Calculated properties

| Compound | Symmetry | System | Theory | Result |
|---|---|---|---|---|
| SrMnZrN<sub>3</sub> | P2<sub>1</sub>/m | - | DFT (PBEsol) | electronic DOS in a window of about ±0.4 eV centered on the Fermi energy 0.399 states/eV per atom; spin polarisation of the electronic states near the Fermi level -10.57 %; Voigt–Reuss–Hill shear modulus 64.29 GPa; VRH Young's modulus 160.1 GPa; max. atomic spin moment m<sub>s</sub> 1.056 Bohr magnetons; ν<sub>H</sub> 0.245 |
| Ti<sub>4</sub>ZnAl<sub>11</sub> | P4mm | Ga<sub>Al</sub> (site 6 of 7), x_Ga = 2.27% | r2SCAN+SOC | electronic DOS in a window of about ±0.4 eV centered on the Fermi energy 0.332 states/eV per atom |
| Ca4Ag3Ge | R-3m | neutral Ag-on-Ge antisite, 32-atom cell | HSE06 hybrid DFT | electronic DOS in a window of about ±0.4 eV centered on the Fermi energy 0.383 states/eV per atom |
| Pt<sub>2</sub>Co<sub>2</sub>SiGe | P4mm | - | DFT (PBEsol) | electronic DOS in a window of about ±0.4 eV centered on the Fermi energy 0.935 states/eV per atom; spin polarisation of the electronic states near the Fermi level -4.93 %; Voigt–Reuss–Hill shear modulus 51.34 GPa; VRH Young's modulus 143.3 GPa; C11 289.9 GPa; C12 180.3 GPa |
| Sn<sub>3</sub>Si<sub>4</sub>C<sub>3</sub> | P1 | - | DFT (PBEsol) | electronic DOS in a window of about ±0.4 eV centered on the Fermi energy 0.217 states/eV per atom |
| HfCrCo | Amm2 | Mn<sub>Co</sub> (next to 2 Co, 4 Cr and 6 Hf), on 1 of 12 sublattice sites | r2SCAN meta-GGA | electronic DOS in a window of about ±0.4 eV centered on the Fermi energy 1.004 states/eV per atom |
| Mg<sub>2</sub>CrMn<sub>3</sub>S<sub>8</sub> | R-3m | Cr<sub>Mg</sub> (q = 0), supercell size: 28 atoms | r2SCAN meta-GGA | electronic DOS in a window of about ±0.4 eV centered on the Fermi energy 0.353 states/eV per atom; spin polarisation of the electronic states near the Fermi level 76.82 %; total spin magnetic moment of the cell 33.96 Bohr magnetons; max. atomic spin moment m<sub>s</sub> 3.812 Bohr magnetons |
| Mo3ReS6Te2 | Pmm2 | - | HSEsol | electronic DOS in a window of about ±0.4 eV centered on the Fermi energy 0.184 states/eV per atom |